clean wurtzite ZnO(10$\bar{1}$0), Si atom (in C4H12NSi; bonded to 2 H and N, and to O of the surface) of the adsorbed product of the step SiH2(NEt2)2 → SiH2(NEt2)* + NEt2*, θ = 0.75 nm⁻² by r2SCAN+rVV10 (remark: the product may have lower forms) => Si-H bond distance 1.48 Å, Si-N bond distance 1.78 Å, Si–O bond length to the surface 1.64 Å, vertical distance above the highest heavy atom of the adsorbate-free surface 1.6 Å